Simulation summary

[DFT-r2SCAN] SrNb2O6 (No. 162), under biaxial strain of -2.4% in the (0001) plane, other dimensions fixed (remark: doubtful): directionally averaged hole effective mass (harmonic mean) = 1.298 m₀
[DFT (LDA)] C2N2Se (No. 61): directionally averaged hole effective mass (harmonic mean) = 1.871 m₀